| crystal | system | theory | remark | C_Q(²H) [MHz] | EFG tensor asymmetry |
|---|---|---|---|---|---|
| amorphous InGaZnO4 | H atom (neighbours Ga at 1.63 Å (which has 3 O), In at 2.13 Å (5 O); nearest O at 2.70 and 2.80 Å) at an O vacancy holding one H (charge +1; as H on metal; the missing O was bonded to 2 In, 1 Ga and 1 Zn; nearest metals Ga at 1.7 Å, In at 2.4 Å, Zn at 2.6 Å, In at 2.8 Å and Zn at 3.2 Å) | HSE06 on r²SCAN geometries | such values missed their lab check, which had only other elements; a learned potential made the glass | 0.073 | 0.11 |